{"formula": "hydroxylated m-HfO₂(001) (7.6 bridging OH nm⁻²)", "case": "reaction O-H* + O-SiH2(NEt2)* → (O)2SiH2* + HNEt2 (later ligand exchange; following O-H* + SiH2(NEt2)2 → O-SiH2(NEt2)* + HNEt2; the grafted Si is bonded to one O of the surface), 1.06 nm² surface cell", "xc": "rev-vdW-DF2//r²SCAN+rVV10", "remark": "not checked against measurements", "reaction energy (to the separated products) [eV]": 0.14, "reaction energy (to the adsorbed products, before desorption) [eV]": -0.61, "desorption energy of the gaseous product [eV]": 0.74}
{"formula": "SiHCl3 adsorbed on bare Al(111)", "case": "coverage 0.91 per nm², intact", "xc": "r²SCAN+rVV10", "remark": "partly dissociated, with a bond stretched by over 18%; at best metastable, as a reacted form is lower in r2SCAN+rVV10; some Bader basins are ill defined", "net Bader charge on the adsorbate [e]": -1.66}